First-principles data

Formula, Symmetry, Method, Result
orthorhombic Cu2Mo(NH3)4(CN)8, Fdd2, r²SCAN+rVV10, per-atom electron population of the occupied Cu(3d) states 9.3; barycentre of the filled part of the Cu 3d band referenced to the valence band edge E_v -2.79 eV; per-atom electron population of the occupied Mo(4d) states 4.9; barycentre of the filled part of the Mo 4d band referenced to the valence band edge E_v -4.08 eV; per-atom electron population of the occupied C(2p) states 2.4; barycentre of the filled part of the C 2p band referenced to the valence band edge E_v -4.35 eV
tetragonal Zn4Mg4Ba, P4_2/nmc, r2SCAN, "per-atom electron population of the occupied Ba(5p) states 6.0; barium 5p band centre (filled states only, Fermi level at zero) -13.99 eV; per-atom electron population of the occupied Zn(3d) states 10; zinc 3d band centre (filled states only, Fermi level at zero) -7.44 eV"
YSc3P4, Cmmm, r2SCAN, "per-atom electron population of the occupied Y(4d) states 2.1; per-atom electron population of the occupied Sc(3d) states 1.7; per-atom electron population of the occupied P(3p) states 4.1; phosphorus 3p band centre (filled states only, Fermi level at zero) -2.46 eV"
C9H17NO2, P-1, r²SCAN+rVV10, per-atom electron population of the occupied C(2p) states 2.9; barycentre of the filled part of the C 2p band referenced to the valence band edge E_v -4.10 eV; per-atom electron population of the occupied H(1s) states 0.7; barycentre of the filled part of the H 1s band referenced to the valence band edge E_v -4.61 eV; per-atom electron population of the occupied O(2p) states 4.8; barycentre of the filled part of the O 2p band referenced to the valence band edge E_v -2.89 eV
hexagonal BiPdBa, P6_3/mmc, r²SCAN+rVV10, "per-atom electron population of the occupied Ba(5p) states 6.0; barium 5p band centre (filled states only, Fermi level at zero) -13.31 eV; per-atom electron population of the occupied Pd(4d) states 9.5; palladium 4d band centre (filled states only, Fermi level at zero) -2.31 eV; per-atom electron population of the occupied Bi(6s) states 1.8; bismuth 6s band centre (filled states only, Fermi level at zero) -10.41 eV"
cubic IrMn3Ge, P2_13, r2SCAN, "per-atom electron population of the occupied Mn(3d) states 5.6; manganese 3d band centre (filled states only, Fermi level at zero) -3.29 eV; per-atom electron population of the occupied Ir(5d) states 8.2; iridium 5d band centre (filled states only, Fermi level at zero) -3.60 eV; per-atom electron population of the occupied Ge(4s) states 1.5; germanium 4s band centre (filled states only, Fermi level at zero) -10.17 eV"
hexagonal NbTiCP, P6_3mc, r2SCAN, "per-atom electron population of the occupied Ti(3d) states 2.9; titanium 3d band centre (filled states only, Fermi level at zero) -2.90 eV; per-atom electron population of the occupied Nb(4d) states 4.1; per-atom electron population of the occupied C(2p) states 3.3; carbon 2p band centre (filled states only, Fermi level at zero) -3.91 eV; per-atom electron population of the occupied P(3p) states 3.7"
NbClF8, Pcca, r²SCAN+rVV10, per-atom electron population of the occupied Nb(4d) states 2.2; barycentre of the filled part of the Nb 4d band referenced to the valence band edge E_v -3.61 eV; per-atom electron population of the occupied Cl(3p) states 3.4; barycentre of the filled part of the Cl 3p band referenced to the valence band edge E_v -4.46 eV; per-atom electron population of the occupied F(2p) states 5.4; barycentre of the filled part of the F 2p band referenced to the valence band edge E_v -2.51 eV